Q: What does DFT-PBEsol give for Gd,Sc-codoped t-ZrO2 (P42/nmc) with 6.25% Gd and 6.25% Sc on the cation sublattice and 3.12% of O sites vacant for charge compensation (stress-free, one quasi-random Zr28Gd2Sc2O62 cell) (remark: not checked against measurements)?
A: The min(a_pc, b_pc, c_pc) is 5.097 Å, the middle pseudocubic lattice parameter is 5.113 Å and the long-axis lattice parameter of the pseudocubic cell is 5.124 Å.

Q: What does DFT-PBEsol give for P21/c Hf0.5Zr0.5O2 with 18.8% of the cations replaced by Ge (stress-free, one quasi-random Hf13Zr13Ge6O64 cell) (remark: not checked against measurements; the monoclinic phase is strongly distorted)?
A: The min(a_pc, b_pc, c_pc) is 5.064 Å, the middle pseudocubic lattice parameter is 5.070 Å and the long-axis lattice parameter of the pseudocubic cell is 5.343 Å.

Q: What does DFT-r2SCAN give for antipolar orthorhombic (Pbca) Hf0.5Zr0.5O2 with Te on 6.25% of the cation sites (stress-free, one quasi-random Hf15Zr15Te2O64 cell) (remark: not checked against measurements)?
A: The min(a_pc, b_pc, c_pc) is 5.046 Å, the middle pseudocubic lattice parameter is 5.102 Å and the long-axis lattice parameter of the pseudocubic cell is 5.266 Å.

Q: What does r2SCAN+rVV10 give for polar orthorhombic (Pca21) Hf0.5Zr0.5O2 with Ce on 6.25% of the cation sites (clamped to the polar phase's (001) plane at -1% biaxial strain, in its own lowest orientation, one quasi-random Hf15Zr15Ce2O64 cell) (remark: not checked against measurements)?
A: The min(a_pc, b_pc, c_pc) is 5.016 Å, the middle pseudocubic lattice parameter is 5.126 Å and the long-axis lattice parameter of the pseudocubic cell is 5.218 Å.

Q: What does DFT (LDA) give for polar orthorhombic (Pca21) ZrO2 with Ti on 6.25% of the cation sites (clamped to the polar phase's (111) plane at +3% biaxial strain, in its own lowest orientation, one quasi-random Zr30Ti2O64 cell) (remark: not checked against measurements; the best-oriented polar phase is strongly distorted)?
A: The min(a_pc, b_pc, c_pc) is 5.053 Å, the middle pseudocubic lattice parameter is 5.056 Å and the long-axis lattice parameter of the pseudocubic cell is 5.276 Å.

Task: estimate the DFT-r2SCAN result for non-polar orthorhombic (Pbcn) HfO2 with Ce on 6.25% of the cation sites (clamped to the polar phase's (001) plane at 0% biaxial strain, in its own lowest orientation, one quasi-random Hf30Ce2O64 cell) (remark: not checked against measurements).
Answer: min(a_pc, b_pc, c_pc) 5.058 Å, middle pseudocubic lattice parameter 5.268 Å and long-axis lattice parameter of the pseudocubic cell 5.642 Å

Q: What does DFT-r2SCAN give for polar orthorhombic (Pca21) ZrO2 with Ge on 6.25% of the cation sites (clamped to the polar phase's (001) plane at -2% biaxial strain, in its own lowest orientation, one quasi-random Zr30Ge2O64 cell) (remark: not checked against measurements)?
A: The min(a_pc, b_pc, c_pc) is 4.952 Å, the middle pseudocubic lattice parameter is 5.212 Å and the long-axis lattice parameter of the pseudocubic cell is 5.328 Å.

Task: estimate the DFT-r2SCAN result for ZrO2 with the tetragonal P42/nmc structure (clamped to the polar phase's (001) plane at -1% biaxial strain, in its own lowest orientation) (remark: not checked against measurements).
Answer: min(a_pc, b_pc, c_pc) 5.021 Å, middle pseudocubic lattice parameter 5.112 Å and long-axis lattice parameter of the pseudocubic cell 5.233 Å

Q: What does DFT-r2SCAN give for antipolar orthorhombic (Pbca) HfO2 with Gd on 12.5% of the cation sites and Nb on 12.5% of the cation sites (stress-free, one quasi-random Hf24Gd4Nb4O64 cell) (remark: not checked against measurements)?
A: The min(a_pc, b_pc, c_pc) is 5.039 Å, the middle pseudocubic lattice parameter is 5.100 Å and the long-axis lattice parameter of the pseudocubic cell is 5.254 Å.

Q: What does DFT (LDA) give for (La, Si)-codoped ZrO2 in the antipolar Pbca structure (6.25% and 3.12% cation substitution, respectively, with compensating vacancies at 1.56% of O sites) (stress-free, one quasi-random Zr29La2SiO63 cell) (remark: not checked against measurements)?
A: The min(a_pc, b_pc, c_pc) is 5.027 Å, the middle pseudocubic lattice parameter is 5.076 Å and the long-axis lattice parameter of the pseudocubic cell is 5.217 Å.

Q: What does DFT-r2SCAN give for (Y,Ta)-codoped Hf0.5Zr0.5O2 in the non-polar Pbcn phase, with Y on 6.25% and Ta on 6.25% of cation sites (stress-free, one quasi-random Hf14Zr14Y2Ta2O64 cell) (remark: not checked against measurements)?
A: The min(a_pc, b_pc, c_pc) is 4.957 Å, the middle pseudocubic lattice parameter is 5.234 Å and the long-axis lattice parameter of the pseudocubic cell is 5.741 Å.

Task: estimate the r2SCAN+rVV10 result for Ga:HfO2 in the antipolar Pbca phase, 18.8 cation% Ga, with compensating V_O on 4.69% of O sites (stress-free, one quasi-random Hf26Ga6O61 cell) (remark: not checked against measurements).
Answer: min(a_pc, b_pc, c_pc) 4.979 Å, middle pseudocubic lattice parameter 5.025 Å and long-axis lattice parameter of the pseudocubic cell 5.160 Å

Task: estimate the DFT-HSE06 result for Gd/Ta co-doped tetragonal Hf0.5Zr0.5O2 (P42/nmc) with 3.12% Gd and 3.12% Ta on the cation sites (stress-free, one quasi-random Hf15Zr15GdTaO64 cell) (remark: not checked against measurements).
Answer: min(a_pc, b_pc, c_pc) 5.074 Å, middle pseudocubic lattice parameter 5.077 Å and long-axis lattice parameter of the pseudocubic cell 5.212 Å

Task: estimate the DFT (LDA) result for Sr-substituted polar orthorhombic ZrO2 with Sr on 3.12% of cation sites and 1.56% of the O sites vacant to compensate it (clamped to the polar phase's (111) plane at +3% biaxial strain, in its own lowest orientation, one quasi-random Zr31SrO63 cell) (remark: not checked against measurements).
Answer: min(a_pc, b_pc, c_pc) 5.087 Å, middle pseudocubic lattice parameter 5.098 Å and long-axis lattice parameter of the pseudocubic cell 5.268 Å

Q: What does DFT (LDA) give for (Lu,Ta)-codoped HfO2 in the non-polar Pbcn phase, with Lu on 3.12% and Ta on 3.12% of cation sites (stress-free, one quasi-random Hf30LuTaO64 cell) (remark: not checked against measurements)?
A: The min(a_pc, b_pc, c_pc) is 4.882 Å, the middle pseudocubic lattice parameter is 5.151 Å and the long-axis lattice parameter of the pseudocubic cell is 5.649 Å.

Task: estimate the r2SCAN+rVV10 result for tetragonal (P42/nmc) HfO2 with Gd on 12.5% of the cation sites, Si on 6.25% of the cation sites and compensating vacancies on 3.12% of the O sites (stress-free, one quasi-random Hf26Gd4Si2O62 cell) (remark: not checked against measurements; the tetragonal cell is distorted, and is tetragonal only on average).
Answer: min(a_pc, b_pc, c_pc) 5.107 Å, middle pseudocubic lattice parameter 5.108 Å and long-axis lattice parameter of the pseudocubic cell 5.148 Å